a free-standing (0001) film of 7 cation layers cut from wurtzite (P63mc) AlN, 2×2 cell, with 3 × (OH⁻ added on the positive face and H⁺ added on the negative face), doped with 1 Y for Al per 33 Å² cell, dopants in the outermost cation layer at the polarization's negative face
functional: LDA on r2SCAN+rVV10 geometries
remark: not checked against measurements; includes a lasting rearrangement of the host; sensitive to the arrangement of H
E_vac offset change vs. undoped film (P+ face minus P− face): 1.73 eV

free-standing (-111) slab of monoclinic (P21/c) HfO2 with 6 cation layers, with 2 H2O taken up on each face, doped with 2 N for O and 1 O vacancy per 44 Å² cell, dopants in the second cation layer
functional: PBEsol on r2SCAN+rVV10 geometries
remark: not checked against measurements; sensitive to the arrangement of H
vacuum-level offset of the doped film minus that of the undoped film (dopant-side face relative to the opposite face): 0.29 eV